First-principles data

Calculations on the gas-phase dissociative electron attachment e⁻ + ZnH(NEt2) → ZnH + NEt2⁻ with PBE0-D3(BJ)//ωB97X-D3(BJ) (remark: not checked against measurements) yield a thermochemical threshold at 0 K of 2.31 eV.
With RPBE//rev-vdW-DF2, we obtain for the decomposition of surface-bound HCOOH to surface-bound COOH and H on Mo(110) with 2.7 coadsorbed CH2CHCH2 per nm² (periodic surface cell of 1.12 square nanometres) an energy barrier for the surface reaction from the adsorbed initial state of 0.13 eV, a reverse barrier height, Eb,rev, from products at infinite separation on the surface of 0.97 eV and a change in transition-state energy from the clean surface, with both energies relative to the gas of 0.32 eV.